Simulation summary

InGaZnO4 (amorphous, low density, 5.24 g/cm³), In atom (bonded to 6 O; 2.69 Å from the defect) at an O vacancy (charge +2; the missing O was bonded to 1 In and 2 Ga; nearest metals Ga at 1.9 Å, Ga at 2.2 Å, In at 2.7 Å, Ga at 3.2 Å and Zn at 3.5 Å) by LAK on r2SCAN geometries (remark: such values missed their lab check, which had only other elements; a learned potential made the glass) -> C_Q (e²qQ/h) of ¹¹⁵In 312 MHz